Simulation summary

Task: estimate the r2SCAN+rVV10 result for an O atom (bonded to O and 2 Hf of the surface) of adsorbed atomic O on F/a-HfO2 at 6.7 F atoms nm⁻² (adsorbed at a surface density of 0.84 × 10¹⁴ per cm²) (remark: one small patch, and a learned potential made the glass; the surface is metastable, as it has a lower form; a bond of the surface opens).
Answer: d(O_ads–O_surf) 1.47 Å, shortest O–Hf bond length to the surface 2.15 Å, longest O–Hf(surf) bond length 2.19 Å and height z (z = 0 at the top heavy atom of the adsorbate-free surface) -2.3 Å

Task: estimate the r2SCAN+rVV10 result for a surface O atom (bonded to O and 5 La; 3.5 Å below the adsorbate-free surface's top heavy atom) beside reacted XeF2 (split into Xe (with no bond to the surface) and 2 × F (on La)) on hydroxylated hexagonal La2O3(0001), with 10.0 OH per nm² (coverage 0.83 per nm²) (remark: one of several forms of this termination; the surface is metastable, as it has a lower form; other products may be lower).
Answer: length of the O–O bond 1.46 Å, shortest O–La bond length 2.46 Å and maximum O–La bond length 2.87 Å